Simulation summary

When a pair made of vanadium replacing silicon and fluorine replacing carbon in 4H-carborundum (4H polytype, charge -1, spin 3/2, on the hexagonal site of Si and the quasi-cubic site of C, about Cs symmetry, nucleus: C with 4 Si at 1.88 to 1.93 Å, 3.45 Å from the atom with the most spin, mean of 2 alike) is calculated with r²SCAN on HSE06 geometries (remark: in a test radical the isotropic part was over 25% off the all-electron value), the carbon-13 contact hyperfine coupling is 13.6 MHz and the ¹³C anisotropic hyperfine parameter b (A∥ = a + 2b) is 1.52 MHz.
When the silicon–vacancy pair in diamond (carbon) (charge +1, spin 1/2, about C2h symmetry, nucleus: C with 4 C at 1.54 to 1.56 Å, 2.49 Å from the atom with the most spin, mean of 2 alike) is calculated with DD-PBE0 on HSE06 geometries, the carbon-13 contact hyperfine coupling is 6.44 MHz, the ¹³C anisotropic hyperfine parameter b (A∥ = a + 2b) is 2.19 MHz and the Voronoi spin population of the atom is 0.014 electrons.